Simulation summary

intermetallic MgSc2Au (P4/mmm) by SOGGA (remark: doubtful: it includes the strain energy of another functional's geometry) → ΔH_f -0.4 eV/atom
cadmium mercury zinc sulfide Cd2Hg2ZnS5 (I-4m2), (100) surface plane, 8.1 Å film by hybrid DFT (HSE06) → VBM depth below vacuum 6.3 eV
Sc3ZnAl2 (P4/mmm), (110) surface, 4.6 Å film by vdW-DF3-opt2 → N(E) within ~0.2 eV of E_F 0.986 states/eV per atom
Cd4Zn4SSe7 (Pm), Hg substituting for Cd (site 4 of 4), 1 in 8 by hybrid DFT (HSE06) → calculated largest eigenvalue gap in the neighborhood of the Fermi level 1.700 eV, calculated gap between the highest occupied and lowest unoccupied levels 1.700 eV
CaSb2 (Fddd), Ga substituting for Sb (next to 4 Ca and 8 Sb), 1 in 16 by DFT (PBEsol) (remark: doubtful) → N(E) within ~0.4 eV of E_F 0.341 states/eV per atom
VPdTe4, Bi substituting for V in a sheet, 1 in 6 by HISS → net spin magnetic moment per cell 4.111 μB, highest spin moment of any atom 1.730 μB
scandium sulfide Sc2S3, Se replacing S (3-fold site) in a sheet, 1 in 21 by DFT (r2SCAN) → ΔE_sub 0.4 eV
Nb2TiVO8 (Imm2) by PET-OMat-S (machine-learned potential) → lowest zone-centre optic mode frequency (negative when imaginary) 73.21 1/cm
zirconium titanium platinum silicide ZrTiPt2Si2 (Pmc21), (010) surface plane, 7.4 Å film by v2-sregTM → WF 4.0 eV
intermetallic RhPt2Zn4 (I4/mmm) by DFT (PBEsol) → B_0 164 GPa
sodium copper chromium telluride Na2Cu2CrTe4 (C2/m), (010) surface plane, 7.9 Å film by DFT (LDA) → N(E) within ~0.2 eV of E_F 0.238 states/eV per atom, near-E_F spin polarization 90.96 %, highest spin moment of any atom 3.599 μB
RuNi8 (I4/mmm) by DFT (r2SCAN) → mean atomic volume 11 Å³ per atom
Ba2Sr2Ca3 (R-3m), neutral Ca-on-Ba antisite, 28-atom cell by DFT (PBEsol) → N(E) within ~0.4 eV of E_F 1.430 states/eV per atom
intermetallic TaCoAl2(110) slab (P4/mmm), 6.0 Å film by hybrid DFT (HSE06) (remark: doubtful: it includes the strain energy of another functional's geometry) → surface energy γ 1.9 J m-2
Pd7Au3 (C2/m), (110) surface, 7.6 Å film by DFT (r2SCAN) → WF 5.1 eV
In2Ga2Al2N3AsP2 (P1) by DFT (r2SCAN) → mean atomic volume 17 Å³ per atom
SrLaAuGe (F-43m) by r2SCAN+SOC → N(E) within ~0.2 eV of E_F 0.132 states/eV per atom
Sn2Ge5Si9 (P1), neutral vacancy on the Si sublattice (site 4 of 9), 32-atom cell by vdW-DF-C09 → calculated gap between the highest occupied and lowest unoccupied levels 0.000 eV
In5Ga3Te3Se5 (P1), neutral Se vacancy (site 1 of 5), 32-atom cell, from the pure elements by r2SCAN+D3(BJ) → E_f 2.7 eV
intermetallic Cd6NiPtAu4 (I4/mmm) by DFT (r2SCAN) → ρ_calc 13.24 g/cm^3, ⟨d_NN⟩ 2.862 Å, lattice parameter a 4.281 Å, unit-cell parameter c 23.48 Å, average distance d_avg from Pt to the 12 nearest atoms 2.867 Å, average distance d_avg from Ni to the 12 nearest atoms 2.867 Å
platinum palladium arsenide PtPd8As2 (C2/m), (110) surface plane, 11.5 Å film by hybrid DFT (HSE06) → WF 4.7 eV
wurtzstannite Cu2ZnGeS4, Cl replacing S (site 1 of 3), 1 in 16 by CAM-B3LYP (remark: doubtful) → calculated largest eigenvalue gap in the neighborhood of the Fermi level 3.539 eV [measured: undoped Cu2ZnGeS4 (orthorhombic, Pmn21): band gap = 2.0 eV]
barium scandium sulfide BaSc2S3 (P-3m1) by SevenNet-0 (machine-learned potential) → shear modulus (VRH average) 30.22 GPa, E_VRH 78.73 GPa, elastic modulus C11 96.07 GPa, elastic modulus C12 36.95 GPa, elastic modulus C13 57.41 GPa, elastic modulus C33 113.7 GPa
BaSnCuSe3, (001) film, about 9 Å thick (on the ordered crystal's own axes), with Te for the outermost Se by DFT (PBEsol) → N(E) within ~0.2 eV of E_F 0.310 states/eV per atom
titanium selenide Ti5Se4 (I4/m), Zr replacing Ti (7-fold site), 1 in 15 by DFT (r2SCAN) → lattice parameter a 9.735 Å, unit-cell parameter c 3.517 Å, average nearest-neighbor distance at the 7-coordinate dopant site 2.748 Å, volume change per atom 1.712 %
intermetallic AuCuIn (I4/mmm) by rMS-RPBEl → N(E) within ~0.2 eV of E_F 0.326 states/eV per atom
Sc2S2BrI (Pmm2), 2D form, 2 layers by r2SCAN+rVV10 (remark: doubtful) → VBM depth below vacuum 6.4 eV
zirconium zinc antimonide Zr6ZnSb2 (P-62m), (10-10) surface plane, 6.6 Å film by DFT (LDA) → N(E) within ~0.2 eV of E_F 1.452 states/eV per atom
tantalum telluride Ta5Te4 (I4/m) by DFT (PBEsol) → elastic Debye temperature θ_D 221.2 K
Mg5LaY2 (Fmmm) by PET-OMat-S (machine-learned potential) → mean atomic volume 27 Å³ per atom
MnIn2GeO6 (R3), Ga replacing Mn, 1 in 4 by r2SCAN+rVV10 → ΔE_sub 1.2 eV
VPd3 (Pm-3m) by DFT (PBEsol) (remark: not the ground state) → N(E) within ~0.4 eV of E_F 1.006 states/eV per atom, near-E_F spin polarization 73.45 %, highest spin moment of any atom 1.271 μB